Simulation summary

We ran DFT (PBEsol) on Fe [Im-3m] (in tension along [111], other stresses relaxed) (remark: past the first instability in PBEsol) and found that its ρv² of the slowest elastic wave at 25% elongation is -4.6 GPa.
When the etch step CH3Cl(g) → CH3 (on 1 O) + Cl (on 1 Zr) (CH3Cl breaking its C-Cl bond) on bare monoclinic ZrO2(-111) (1.33 nm² cell) is calculated with r²SCAN+rVV10, the ZPE(TS) − ZPE(adsorbed state) is -0.03 eV, the difference in zero-point vibrational energy between the transition state and the separated reactants is 0.02 eV, the ZPE contribution to the adsorption energy of the unreacted adsorbed state is 0.05 eV and the zero-point energy correction to the reaction energy, from separated reactants to product is 0.05 eV.